Task: estimate the r2SCAN on r2SCAN+rVV10 geometries result for the adsorbed product of the step O-WCl4* + BEt3 → O-WEtCl3* + BEt2Cl (earlier: WCl5 binds at O-H and loses Cl as HCl) on α-cristobalite SiO2(101) with 4.9 single silanols per nm² (coverage 0.61 per nm²) (remark: the product may have lower forms).
Answer: ΔVL on adsorption with respect to the adsorbate-free substrate 0.02 eV

Q: What does r2SCAN on r2SCAN+rVV10 geometries give for intact adsorbed trisilylamine on hydroxylated monoclinic ZrO2 (-111) facet with 4.5 μ-OH groups per nm² (coverage 0.75 per nm²)?
A: The ΔVL on adsorption with respect to the adsorbate-free substrate is 0.39 eV.

Task: estimate the r2SCAN on r2SCAN+rVV10 geometries result for intact adsorbed MoO2Cl2 on (NH2 + H)/GaN(10-10) (one Ga-NH2 bond per top Ga, one N-H bond per top N) (coverage 1.01 per nm²).
Answer: ΔVL on adsorption with respect to the adsorbate-free substrate 1.84 eV

Task: estimate the r2SCAN on r2SCAN+rVV10 geometries result for reacted SiMe3Cl (split into C3H9Si (on N) and Cl (on Si)) on clean β-Si3N4(10-10) surface (coverage 0.76 per nm²) (remark: other products may be lower).
Answer: ΔVL on adsorption with respect to the adsorbate-free substrate -0.32 eV